DFT results

| formula | symmetry | case | method | remark | result |
|---|---|---|---|---|---|
| TaSi2 | P6222 | dissolved Mn, rich limits set by the pure elements or spontaneous vacancies, ignoring other compounds | r2SCAN | this method missed its lab check; this route is in doubt | equilibrium activation energy of diffusion by Ta vacancies, from its most stable site (Ta-rich) 10.44 eV; equilibrium activation energy of diffusion by Ta vacancies, from its most stable site (Si-rich) 7.65 eV |
| Ta4N3 | I4/mmm | dissolved Al, an ordered alloy, rich limits set by the pure elements or spontaneous vacancies, ignoring other compounds | RPBE on r²SCAN geometries | the same calculation in r2SCAN missed its lab check | equilibrium activation energy of diffusion by Ta vacancies, from its most stable site (Ta-rich) 3.71 eV; equilibrium activation energy of diffusion by Ta vacancies, from its most stable site (N-rich) 3.62 eV |
| TaC | Fm-3m | dissolved Co, rich limits set by the pure elements or spontaneous vacancies, ignoring other compounds | RPBE on r²SCAN geometries | the same calculation in r2SCAN missed its lab check | equilibrium activation energy of diffusion by Ta vacancies, from its most stable site (Ta-rich) 6.44 eV; equilibrium activation energy of diffusion by C vacancies, from its most stable site (Ta-rich) 2.43 eV; equilibrium activation energy of diffusion by Ta vacancies, from its most stable site (C-rich) 6.02 eV; equilibrium activation energy of diffusion by C vacancies, from its most stable site (C-rich) 3.68 eV |
| TaN (tantalum mononitride) | P-6m2 | Al impurity, chemical-potential range limited by precipitation of the pure elements or by vacancies forming spontaneously, without other compounds as competing phases | optB86b-vdW on r²SCAN geometries | the same calculation in r2SCAN missed its lab check; this route is in doubt | equilibrium activation energy of diffusion by Ta vacancies, from its most stable site (Ta-rich) 6.50 eV; equilibrium activation energy of diffusion by Ta vacancies, from its most stable site (N-rich) 3.83 eV |